r²SCAN run on reduced-density amorphous InGaZnO4 (ρ = 5.24 g cm⁻³), Zn atom (with a share of the trapped electrons; neighbours O at 1.92 and 1.95 Å; nearest metal In at 2.53 Å; 2.09 Å from the defect) at an O vacancy (charge 0; the missing O was bonded to 2 In and 1 Zn; nearest metals In at 1.8 Å, Zn at 2.1 Å, In at 2.5 Å, Ga at 3.1 Å and Ga at 3.6 Å) (remark: such values missed their lab check; a learned potential made the glass) finished: nuclear quadrupole coupling constant C_Q of ⁶⁷Zn = 47.4 MHz, EFG tensor asymmetry = 0.23